First-principles data

At the PBE level, Zr6CN5 in C2/m, No. 12 shows a computed E_gap of 0.00 eV. At the PBEsol level, Sr2SnTiO6 in P4/mmm (started as P4/mmm) shows a computed E_gap of 1.89 eV. According to HSE06@PBE, the indium gallium aluminum oxide InGaAl2O6 in R3, No. 146 has a computed E_gap of 4.98 eV. When CdCr2S4 (Fd-3m) is measured, the optical gap is 1.6 eV (spinel, 300 K, approximate). At the HSEsol level, spinel cadmium chromium sulfide shows a computed E_gap of 1.85 eV. According to LDA, rock-salt germanium carbide in Fm-3m, No. 225 (+3% biaxial strain in (001), no Poisson relaxation) has a computed E_gap of 0.00 eV. According to LDA, the scandium yttrium aluminum nitride ScYAlN3 in P3m1, No. 156 has a computed E_gap of 0.15 eV. As measured, unstrained ZnSe0.5Te0.5 (alloy, F-43m) has a band gap of 2.12 eV. At the PBE level, Zn2SeTe in P3m1 (-1% biaxial strain in the (11-20) plane) shows a computed E_gap of 0.57 eV. According to PBE0@PBE, the cadmium mercury bromide CdHg3Br8 in P-42m, No. 111 ((001) in-plane biaxial strain of +2%) has a computed E_gap of 3.28 eV.